DFT results

With DFT (r2SCAN), we obtain for Ba2MgGa3Al4 in P-4m2 a density of states within about 0.4 eV of the Fermi energy of 0.254 states/eV per atom.

Calculations on LaPdAuIn in R3m with DFT (r2SCAN) yield a theoretical E_gap of 0.00 eV.

With DFT (r2SCAN), we obtain for TaMoB in Cmcm a cell length a of 3.250 Å, a b-axis length of 14.91 Å, a cell length c of 3.161 Å, a calculated density of 12.48 g/cm3, an average nearest-neighbor distance ⟨d_NN⟩ of 2.254 Å and a minimum nearest-neighbour distance of 1.891 Å.

Calculations on Sn substituting for Sb in Nb2CSb in R-3m (1 in 13) with r2SCAN+D3(BJ) (remark: doubtful) yield an energy of substitution of 0.13 eV.

With DFT (PBEsol), we obtain for the (110) surface of Mn4CuAl5 in P4/mmm (3.9 Å film) a surface formation energy of 1.99 J m-2.

Calculations on a neutral La-on-Al antisite in La2Rh3Al in R-3m (24-atom cell) with hybrid DFT (HSE06) yield a density of states within about 0.4 eV of the Fermi energy of 0.391 states/eV per atom.

Calculations on the (010) surface of Y3GeTe2 in C2/m (12.7 Å thick layer) with hybrid DFT (HSE06) yield a density of states within about 0.2 eV of the Fermi energy of 0.437 states/eV per atom.

With r2SCAN+rVV10, we obtain for the (001) surface of rock-salt yttrium monoselenide in Fm-3m (14.2 Å thick layer) a density of states within about 0.2 eV of the Fermi energy of 0.395 states/eV per atom.

With rVV10, we obtain for ZnBi2F12 in P-1 an electron effective mass of 0.74 m0.

Calculations on the (11-20) surface of NaGeBiTe3 in P3m1 (6.5 Å thick layer) with hybrid DFT (HSE06) yield an average nearest-neighbor distance ⟨d_NN⟩ of 2.822 Å, a z_max − z_min of the slab's atomic positions of 4.511 Å and a minimum nearest-neighbour distance of 2.534 Å.

Calculations on Ca3ScCu4 in P4/mmm with DFT (r2SCAN) yield a volume per atom of 20.8 Å3/atom.

With hybrid DFT (HSE06), we obtain for the (11-20) surface of Cs4BeP2 in R-3m (6.0 Å thick layer) a theoretical E_gap of 0.92 eV.